Calculated properties

| crystal | symmetry | case | theory | remark | result | expt. |
|---|---|---|---|---|---|---|
| SnSi7 | P3m1 | +1.2% biaxial strain in the (0001) plane | r²SCAN | - | length of lattice vector a 3.972 Å; lattice parameter c 13.00 Å; D_calc 2.947 g/cm^3; mean NN distance 2.395 Å; shortest Sn–neighbor distance in the first coordination shell 2.513 Å; longest Sn bond length in the first coordination shell 2.602 Å | - |
| Au6HfPd2Sc3 | I4mm, no. 107 | - | r²SCAN | - | cell volume per atom 17.9 Å³/atom | - |
| AsBePSn | Cc, no. 9 | - | B3PW91 | - | calculated Eg 1.80 eV | - |
| Ga3MnRu4 | R-3m, no. 166 | - | r²SCAN+rVV10 | not the ground state | density of states N(E) averaged over approximately EF ± 0.2 eV 0.674 states/eV per atom; spin polarization ratio near the Fermi energy 42.28 %; largest local magnetic moment (spin contribution) 3.172 μB | - |
| AgLaMo2O8 | I-4, no. 82 | under biaxial strain of -1.5% in the (001) plane | SevenNet-l3i5 (machine-learned potential) | - | energy difference ΔE with respect to the unstrained lattice 2.378 meV atom⁻¹; mean in-plane normal stress in the tension-positive convention -1.806 GPa | - |
| Ni3Sb | P6_3/mmc, no. 194 | - | HSE06 | - | formation energy from the elements -0.15 eV per atom | Ni3Sb (δ, Pmmn): formation enthalpy -75.3 kJ/mol |
| BrClH2O2PbSr | Cm, no. 8 | - | r²SCAN+SOC | - | calculated Eg 3.41 eV | - |
| AlNi2 | Cmc2_1, no. 36 | - | optB86b-vdW | - | density of states N(E) averaged over approximately EF ± 0.2 eV 0.734 states/eV per atom | - |
| F6InLiRb2 | Fm-3m, no. 225 | - | B1WC | - | lowest q = 0 optical phonon frequency ν_opt (minus sign if imaginary) 92.75 cm-1 | - |
| HfO7Si2V | C2, no. 5 | - | HSE06 | - | shortest Si–neighbor distance in the first coordination shell 1.601 Å; longest Si bond length in the first coordination shell 1.634 Å | - |
| Br5ClPb2Sr | Cm, no. 8 | - | SCAN+rVV10 | doubtful | harmonic average of the effective mass of holes over crystal directions 2.918 m₀ | - |
| In5Sb3Te3 | Pmm2, no. 25 | - | LDA | - | formation energy from the elements -0.18 eV per atom | - |
| CaCo3GeSn | P-6m2, no. 187 | in the CaRh3SnGe lattice | HSE06 | - | calculated Eg 0.00 eV | - |
| Te4As3PI4 | P3m1 | - | r²SCAN+D3(BJ) | - | calculated direct gap Eg,dir 1.171 eV | - |
| F2OSeY2 | R-3m, no. 166 | - | PBEsol | - | cell volume per atom 15.2 Å³/atom | - |
| IrMgNiSc | F-43m, no. 216 | - | LDA | - | cell volume per atom 14.5 Å³/atom | - |
| As2BrClSr4 | P2/m, no. 10 | under biaxial strain of -1% in the (100) plane | PBEsol | - | calculated direct gap Eg,dir 1.177 eV | - |
| Ag4SSe3Sn2Te2 | P1, no. 1 | - | r²SCAN | - | cell volume per atom 29.1 Å³/atom | - |
| InZr3 | Pmmm, no. 47 | - | HSE06 | doubtful | ⟨vF⟩ 3.315 10⁵ m/s | - |
| NbVRuC | P-3m1 | - | rMS-RPBEl | - | calculated Eg 0.00 eV | - |
| AlCoNiTi | F-43m, no. 216 | - | PBEsol | - | formation energy from the elements -0.61 eV per atom | - |
| AlC2Nb4P | P-6m2, no. 187 | - | PBEsol | - | formation energy from the elements -0.74 eV per atom | - |
| Al2In3P4Sb | R3m, no. 160 | - | r²SCAN | - | lowest q = 0 optical phonon frequency ν_opt (minus sign if imaginary) 40.59 cm-1; orientation-averaged phonon thermal conductivity at 300 K 30.63 W/(m·K); lattice thermal conductivity κ⊥ (normal to c) at 300 K 34.60 W/(m·K); mean phonon thermal conductivity κph at 300 K, excluding phonon-isotope scattering 30.92 W/(m·K) | - |
| Ta3W5 | Im-3m, no. 229 | - | PBEsol | - | cell volume per atom 16.3 Å³/atom | - |